Computed values

Crystal & Symmetry & Theory & Result \\
\hline
NiNbTe & P3m1 & rVV10 & density of states N(E) averaged over approximately EF ± 0.2 eV 0.934 states/eV per atom; mean Fermi speed 2.518 10⁵ m/s; G_Hill 24.61 GPa; Young's modulus E in the Hill approximation 67.95 GPa; C11 169.8 GPa; C12 92.59 GPa \\
Ni3SbSn2 & P6/mmm & DFT-PBEsol & in-plane ρ0 × λ (⊥ c) 11.47 10⁻¹⁶ Ω m²; ρ0λ along c 8.521 10⁻¹⁶ Ω m²; ν (Hill average) 0.311; longitudinal sound velocity vl (polycrystalline) 4.789 km/s; shear sound speed (polycrystalline) 2.507 km/s; elastic-constant Debye temperature TD 325.6 K \\